First-principles data

At the r2SCAN+rVV10//rev-vdW-DF2 level, the reaction MoF6* + Al* → MoF5* + AlF* on Mo(111) (remark: the same calculation in rev-vdW-DF2 missed its lab check; further bonds break past the saddle) shows an ETS − EIS, with the reactants adsorbed separately as the initial state of 0.86 eV.
According to optB88-vdW//rev-vdW-DF2, the CH3C(O)O* + O* → CH2C(O)O* + OH* step on the (10-15) surface of Ru (remark: the same calculation in rev-vdW-DF2 missed its lab check; the barrier may be too low, as DFT didn't follow the whole path) has an ETS − EIS, with the reactants adsorbed separately as the initial state of 1.85 eV.